rev-vdW-DF2 run on H-terminated Si(110) (apart from the reaction site), band of the symmetric Si-Cl stretch of Cl bonded to Si (mixed with the Si-Si stretch of SiH bonded to two Cl and Si; one mode per cell) at the reacting site after the step SiHCl3(g) → SiHCl2* + Cl* (at two bonded surface atoms (bare Si and bare Si)), 1.3 nm² cell (remark: the product may have lower forms) finished: harmonic wavenumber = 508 cm-1
RPBE at r2SCAN's lattice run on low quartz (silicon dioxide), Zr(Si)–C(O) center, charge +2, C1 symmetry, local vibrational mode: the only one, mainly a stretch of O-C (remark: its lab check passed, but had no case like this) finished: harmonic wavenumber = 1498 cm-1